First-principles data

We ran DFT-r2SCAN on SnGe3B12 (Ima2) and found that its magnetic moment is 0.00 μB/atom.

When ordered In₀.₅Ga₀.₅Sb (I4̄2d, #122) is calculated with DFT-r2SCAN, the magnetic moment is 0.00 μB/atom.

When InLi₂Sb (Fm3̄m, #225) is calculated with r²SCAN+rVV10, the magnetic moment is 0.00 μB/atom.

We ran r²SCAN+U on GaPt₂CuO₆ (C2/m, #12) and found that its magnetic moment is 0.00 μB/atom.

We ran DFT-r2SCAN on SnInAg (F4̄3m, #216) and found that its magnetic moment is 0.00 μB/atom.

We ran DFT-r2SCAN on Zn₄IrNi₃ (P4/mmm, #123) and found that its magnetic moment is 0.00 μB/atom.

We ran r²SCAN+rVV10 on Pb₃SbTe₂ (Immm, #71) and found that its magnetic moment is 0.00 μB/atom.

We ran DFT-r2SCAN on ordered Ca₂Ge₀.₅Si₀.₅ (Cmmm, #65) and found that its magnetic moment is 0.00 μB/atom.

When W₄Sn₉S₂₃ (P3, #143) is calculated with HSE06+D3, the magnetic moment is 0.00 μB/atom.

We ran r²SCAN+U on Ni4Nb2O9 (P3c1) (remark: the magnetic order is undecided) and found that its magnetic moment is 0.00 μB/atom.

When IrSb₂ (P2₁/c, #14) is calculated with r²SCAN+rVV10, the magnetic moment is 0.00 μB/atom.

When Bi₂Hg₂Sr (I4₁/amd, #141) is calculated with DFT-r2SCAN, the magnetic moment is 0.00 μB/atom.

When Pb2ScNbO6 (R3) is calculated with DFT-HSE06, the magnetic moment is 0.00 μB/atom.

We ran r²SCAN+rVV10 on ZnCa₂C₆ (P3̄m1, #164) and found that its magnetic moment is 0.00 μB/atom.

We ran DFT-HSE06 on AlInO₃ (P6₃/mmc, #194) and found that its magnetic moment is 0.00 μB/atom.

We ran DFT-r2SCAN on CuBe2AlO4 (P-3m1) and found that its magnetic moment is 0.00 μB/atom.

When aragonite-type lanthanum orthoborate is calculated with DFT-r2SCAN, the magnetic moment is 0.00 μB/atom.

When TaHfBa₂O₆ (Fm3̄m, #225) is calculated with r²SCAN+rVV10, the magnetic moment is 0.00 μB/atom.

We ran DFT-r2SCAN on Y₅CaP₂S₄ (C2/m, #12) and found that its magnetic moment is 0.00 μB/atom.

When trisilicon tetranitride (Si₃N₄) (P3, #143) is calculated with DFT-r2SCAN, the magnetic moment is 0.00 μB/atom.

We ran r²SCAN+U on copper(II) pyrovanadate (Cu₂V₂O₇) (P2₁/c, #14) and found that its magnetic moment is 0.00 μB/atom.

We ran r²SCAN+rVV10 on Li₂RbI₂Br (P4̄m2, #115) and found that its magnetic moment is 0.00 μB/atom.

We ran DFT-PBEsol on V₂CP MAX phase and found that its magnetic moment is 0.00 μB/atom.

When Zr₂Li₂N₃ (R3̄m, #166) is calculated with DFT-r2SCAN, the magnetic moment is 0.00 μB/atom.

When Be₈Pt₂Hf (R3m, #160) is calculated with DFT-PBEsol, the magnetic moment is 0.00 μB/atom.

When PtGa2 (I4/mcm) is calculated with DFT-r2SCAN, the magnetic moment is 0.00 μB/atom.

We ran r²SCANh on Zn3Si2As6H4 (I212121) and found that its magnetic moment is 0.00 μB/atom.

When magnesium metaborate (MgB₂O₄) (R3̄, #148) is calculated with DFT-r2SCAN, the magnetic moment is 0.00 μB/atom.

We ran r²SCAN+rVV10 on Al₂MgSc (P3m1, #156) and found that its magnetic moment is 0.00 μB/atom.

We ran DFT-PBEsol on AcIn3 (Pm-3m) and found that its magnetic moment is 0.00 μB/atom.

We ran HSEsol on InAsTe₂ (R3̄m, #166) and found that its magnetic moment is 0.00 μB/atom.

We ran DFT-r2SCAN on YSc2Se3 (P-3m1) and found that its magnetic moment is 0.00 μB/atom.